According to DD-PBE0 on HSE06 geometries, the In_{Ga}–Mn_{Ga} pair in wurtzite gallium nitride (P63mc, hexagonal) (charge -1, spin 5/2, about Cs symmetry, nucleus: Ga with 4 N at 1.90 to 1.96 Å, 3.18 Å from the atom with the most spin, mean of 2 alike) has a quadrupole coupling eQVzz/h of ⁶⁹Ga of -13.0 MHz and a net spin on the atom (in its Voronoi cell) of 0.011 electrons.